[MS2] Sn2Pb2CGe3 [No. 25] (remark: doubtful: it includes the strain energy of another functional's geometry): E_f = 0.54 eV per atom
[DFT (LDA)] CaPtMnSi2 (calcium platinum manganese silicide) [No. 119] (remark: doubtful): E_f = -0.74 eV per atom
[hybrid DFT (HSE06)] NaLiS (sodium lithium sulfide) [No. 129]: E_f = -1.31 eV per atom
[SevenNet-l3i5+D3(BJ) (machine-learned potential)] TeP2O6F2 [No. 147]: E_f = -1.98 eV per atom
[DFT (LDA)] Bi3S3Te2 [No. 139] (remark: doubtful: it includes the strain energy of another functional's geometry): E_f = -0.09 eV per atom
[DFT (PBEsol)] Sc-Zn-Al compound Sc2ZnAl3 [No. 194]: E_f = -0.47 eV per atom
[DFT (PBEsol)] strontium yttrium oxide (SrY2O4) [No. 227]: E_f = -3.40 eV per atom
[TPSS] RbNaMg2P2 (rubidium sodium magnesium phosphide) [No. 99]: E_f = -0.67 eV per atom
[DFT (LDA)] Ag2Ga2S3Te [No. 156]: E_f = -0.12 eV per atom
[DFT (r2SCAN)] Al5N2AsSb2 [No. 160] (remark: doubtful: it relaxed to a cell whose proportions differ from the given one's by over 8%): E_f = -0.25 eV per atom
[DFT (r2SCAN)] Nb-Ga compound Nb2Ga [No. 139]: E_f = -0.24 eV per atom
[WC] BaCaAuSb (barium calcium gold antimonide) [No. 216]: E_f = -0.89 eV per atom
[rVV10] Zr2SnS5Se [No. 156]: E_f = -1.24 eV per atom
[optB88-vdW] Rb2GeSeTe [No. 11] (remark: doubtful: it includes the strain energy of another functional's geometry): E_f = -0.81 eV per atom
[DFT (r2SCAN)] BeZn4S5 (beryllium zinc sulfide) [No. 119]: E_f = -1.02 eV per atom
[PET-OMat-S (machine-learned potential)] NaBaAs [F-43m]: E_f = -0.82 eV per atom
[DFT (r2SCAN)] Sr5MgSe4S2 [No. 12]: E_f = -2.21 eV per atom
[MACE-MPA-0 (machine-learned potential)] Au3SnBiSb (gold tin bismuth antimonide) [No. 63]: E_f = -0.07 eV per atom
[DFT (r2SCAN)] Pd3IrGeSi3 [No. 146]: E_f = -0.33 eV per atom
[DFT (PBEsol)] AgAl3P2Se2 [No. 115]: E_f = -0.56 eV per atom
[MACE-MPA-0+D3(BJ) (machine-learned potential)] AlSbSiSe [No. 156]: E_f = -0.23 eV per atom
[PET-OMat-S (machine-learned potential)] Hf-Ni-Al compound HfNiAl5 [No. 123]: E_f = -0.43 eV per atom
[RPA@r2SCAN] OsGaIn [I4mm]: E_f = 0.08 eV per atom
[vdW-DF3-opt1] BaIn2Se2Te2 [No. 66]: E_f = -0.87 eV per atom